* In2GaP3 in Imm2, +1.6% uniaxial strain along [010], other dimensions held: GGA-PBEsol average nearest-neighbour interatomic distance 2.433 Å, shortest In–neighbor distance in the first coordination shell 2.537 Å, maximum first-shell In–neighbour separation r_max 2.562 Å
* Ga2SeS in P63mc: PBE+D3(BJ) average nearest-neighbour interatomic distance 2.409 Å, a-axis lattice constant 3.680 Å, unit-cell parameter c 15.68 Å, mean distance between the gallium site and the 4 closest atoms 2.418 Å
* Zn3As2 in P42/nmc, on the lattice of Zn3P2: GGA-PBEsol average nearest-neighbour interatomic distance 2.383 Å, average As-site bond length (first coordination sphere) 2.432 Å
* alpha-GeTe, +1.6% biaxial strain in the (0001) plane, other dimensions held: GGA-PBEsol average nearest-neighbour interatomic distance 2.851 Å, shortest Ge–neighbor distance in the first coordination shell 2.851 Å, maximum first-shell Ge–neighbour separation r_max 3.171 Å
* orthorhombic Cd1 Pt1 Sc2 Zn2 in No. 38, +1.2% shear strain between [100] and [010]: GGA-PBEsol average nearest-neighbour interatomic distance 2.680 Å, shortest Zn–neighbor distance in the first coordination shell 2.556 Å, maximum first-shell Zn–neighbour separation r_max 3.149 Å
* orthorhombic Ba2 P2 Pb1 in No. 36, on the lattice of Ba2PbAs2: GGA-PBEsol average nearest-neighbour interatomic distance 2.939 Å, average P-site bond length (first coordination sphere) 2.763 Å
* Ti3Hf2Zr3Si8 in Pmm2, on the lattice of Ti3Hf2Nb3Si8: GGA-PBE average nearest-neighbour interatomic distance 2.613 Å, mean distance between the zirconium site and the 12 closest atoms 2.902 Å
* InSbTe3, sheet: GGA-PBEsol average nearest-neighbour interatomic distance 2.961 Å, out-of-plane distance between the outermost atoms 7.056 Å, a-axis lattice constant 4.245 Å, average Te-site bond length (first coordination sphere) 3.024 Å
* NiPtAg6Cu8 in Pm, +2.4% biaxial strain in the (010) plane, other dimensions held: GGA-PBEsol average nearest-neighbour interatomic distance 2.602 Å, shortest Pt–neighbor distance in the first coordination shell 2.597 Å, maximum first-shell Pt–neighbour separation r_max 2.845 Å
* WMoTe4 in P21/m, -3.6% uniaxial strain along [010], other dimensions held: r2SCAN+D3(BJ) average nearest-neighbour interatomic distance 2.723 Å, shortest Mo–neighbor distance in the first coordination shell 2.683 Å, maximum first-shell Mo–neighbour separation r_max 2.850 Å
* Sn1 Te4 Zr1, ultrathin sheet, +2.4% uniaxial strain along a shortest lattice vector, other dimensions held: LDA average nearest-neighbour interatomic distance 2.882 Å, out-of-plane distance between the outermost atoms 3.510 Å, shortest Zr–neighbor distance in the first coordination shell 2.869 Å, maximum first-shell Zr–neighbour separation r_max 2.874 Å
* WMo3Ir2Pt2 in Pmm2, +3.6% uniaxial strain along [010], other dimensions held: GGA-PBEsol average nearest-neighbour interatomic distance 2.742 Å, shortest Mo–neighbor distance in the first coordination shell 2.741 Å, maximum first-shell Mo–neighbour separation r_max 2.834 Å
* SrAl6ZrO12 in C2, -3% biaxial strain in the (100) plane, other dimensions held: GGA-PBE average nearest-neighbour interatomic distance 1.801 Å, shortest Sr–neighbor distance in the first coordination shell 2.394 Å, maximum first-shell Sr–neighbour separation r_max 2.394 Å
* Br6 Sn1 Zn1, ultrathin sheet, +2% biaxial strain in its plane: GGA-PBEsol average nearest-neighbour interatomic distance 2.617 Å, out-of-plane distance between the outermost atoms 3.001 Å, shortest Sn–neighbor distance in the first coordination shell 2.633 Å, maximum first-shell Sn–neighbour separation r_max 2.633 Å
* trigonal ordered Mg0.5Cd0.5Se in No. 156, on the lattice of MgCdS2: GGA-PBEsol average nearest-neighbour interatomic distance 2.470 Å, mean distance between the selenium site and the 4 closest atoms 2.488 Å
* ReSSe, sheet, on the lattice of WSSe: GGA-PBE average nearest-neighbour interatomic distance 2.443 Å, out-of-plane distance between the outermost atoms 3.396 Å, mean distance between the rhenium site and the 6 closest atoms 2.489 Å
* monoclinic B4 Co1 Fe2 Ni1 in No. 6, +2.4% shear strain between [100] and [010]: GGA-PBEsol average nearest-neighbour interatomic distance 1.940 Å, shortest Co–neighbor distance in the first coordination shell 2.071 Å, maximum first-shell Co–neighbour separation r_max 2.128 Å
* monoclinic Al3 Cu1 Hf2 in No. 8, -3% biaxial strain in the (001) plane, other dimensions held: GGA-PBEsol average nearest-neighbour interatomic distance 2.541 Å, shortest Al–neighbor distance in the first coordination shell 2.373 Å, maximum first-shell Al–neighbour separation r_max 2.930 Å
* 14H-SiC, -3.6% biaxial strain in the (0001) plane, other dimensions held: GGA-PBEsol average nearest-neighbour interatomic distance 1.837 Å, shortest C–neighbor distance in the first coordination shell 1.836 Å, maximum first-shell C–neighbour separation r_max 1.872 Å
* cubic spinel ZnIn2O4, +2.4% uniaxial strain along [001], other dimensions held: GGA-PBE average nearest-neighbour interatomic distance 2.119 Å, shortest Zn–neighbor distance in the first coordination shell 2.080 Å, maximum first-shell Zn–neighbour separation r_max 2.080 Å
* tetragonal Cd1 O2 Sn1 in No. 129, on the lattice of SnGeO2: rev-vdW-DF2 average nearest-neighbour interatomic distance 2.165 Å, mean distance between the cadmium site and the 4 closest atoms 2.248 Å
* LaFeNi4 in P-6m2, +2.4% biaxial strain in the (11-20) plane, other dimensions held: GGA-PBEsol average nearest-neighbour interatomic distance 2.538 Å, shortest Fe–neighbor distance in the first coordination shell 2.464 Å, maximum first-shell Fe–neighbour separation r_max 2.492 Å
* triclinic Ag1 F6 Sn1 in No. 2, +3% biaxial strain in the (001) plane, other dimensions held: LDA average nearest-neighbour interatomic distance 1.989 Å, shortest Ag–neighbor distance in the first coordination shell 2.081 Å, maximum first-shell Ag–neighbour separation r_max 2.087 Å
* rhombohedral ordered Ge0.25Si0.75 in No. 160, +2% biaxial strain in the (0001) plane, other dimensions held: GGA-PBEsol average nearest-neighbour interatomic distance 2.392 Å, shortest Si–neighbor distance in the first coordination shell 2.366 Å, maximum first-shell Si–neighbour separation r_max 2.427 Å
* trigonal ordered AlP0.5As0.5 in No. 156, +2.4% shear strain between [0001] and [1-100]: r²SCAN average nearest-neighbour interatomic distance 2.398 Å, shortest P–neighbor distance in the first coordination shell 2.382 Å, maximum first-shell P–neighbour separation r_max 2.405 Å
* defect chalcopyrite CdIn2Te4, +1.6% uniaxial strain along [001], other dimensions held: GGA-PBEsol average nearest-neighbour interatomic distance 2.815 Å, shortest Cd–neighbor distance in the first coordination shell 2.828 Å, maximum first-shell Cd–neighbour separation r_max 2.828 Å
* NaCl-type RbBr, +3% biaxial strain in the (110) plane, other dimensions held: GGA-PBE average nearest-neighbour interatomic distance 3.562 Å, shortest Br–neighbor distance in the first coordination shell 3.562 Å, maximum first-shell Br–neighbour separation r_max 3.615 Å
* LuTe3, sheet: GGA-PBE average nearest-neighbour interatomic distance 3.090 Å, out-of-plane distance between the outermost atoms 8.981 Å, a-axis lattice constant 4.315 Å, mean distance between the lutetium site and the 9 closest atoms 3.221 Å
* h-BN, +1.5% uniaxial strain along [0001], other dimensions held: rev-vdW-DF2 average nearest-neighbour interatomic distance 1.449 Å, shortest N–neighbor distance in the first coordination shell 1.449 Å, maximum first-shell N–neighbour separation r_max 1.449 Å
* cubic perovskite SrCoO3 in Pm-3m, +1% biaxial strain in the (001) plane, other dimensions held: GGA-PBEsol average nearest-neighbour interatomic distance 2.057 Å, shortest Sr–neighbor distance in the first coordination shell 2.687 Å, maximum first-shell Sr–neighbour separation r_max 2.700 Å
* hexagonal Hf1 S2 Se2 Ta1 in No. 187, on the lattice of TaMoS2Se2: rev-vdW-DF2 average nearest-neighbour interatomic distance 2.547 Å, mean distance between the hafnium site and the 6 closest atoms 2.623 Å
* hexagonal Si1 Sn3 Zr5 in No. 193, on the lattice of Zr5CuSn3: r²SCAN average nearest-neighbour interatomic distance 2.841 Å, mean distance between the silicon site and the 8 closest atoms 2.739 Å